Calculated properties

We ran PBEsol+D3(BJ) on orthorhombic Ca3PClIBr (Pmmm) and found that its energy of formation is -2.01 eV/atom.
We ran MS0 on Ga3B5N7As (R3m) (remark: doubtful: it includes the strain energy of another functional's geometry) and found that its energy of formation is -0.54 eV/atom.
We ran r2SCAN on an Ag dopant on an Y site in ThSi2-type yttrium disilicide (I41/amd) (1/18 substitution) and found that its lattice constant a is 3.989 Å, its lattice constant c is 14.45 Å, its mean distance from the doped site to its 12 nearest neighbours is 3.054 Å and its change in volume per atom is -0.132 %.
We ran r2SCAN+rVV10 on orthorhombic ZrTa2MoS8 (Pmm2) and found that its lattice constant a is 3.340 Å, its lattice constant b is 12.34 Å and its lattice constant c is 5.826 Å.
We ran HSE06 on rhombohedral In3Se2(10-11) (R-3m) (7.0 Å slab) and found that its work function is 4.55 eV.
When rhombohedral Fr3Ag3Sb2 (R-3m) is calculated with PET-MAD-S 1.6 (machine-learned potential), the volume is 39.3 Å³/atom.
When ZrW2O8 (C2/m) is calculated with GW (G0W0 from r2SCAN), the median energy of the optical transitions is 8.855 eV.
When tetragonal MgFe4Rh5 (P4/mmm) is calculated with PBEsol, the density of states within about 0.2 eV of the Fermi level is 0.721 states/eV per atom, the spin polarisation near the Fermi level is -62.23 %, the shear modulus (Hill average) is 88.79 GPa, the Young's modulus (Hill average) is 230.9 GPa, the elastic constant C11 is 276.8 GPa and the elastic constant C12 is 159.0 GPa.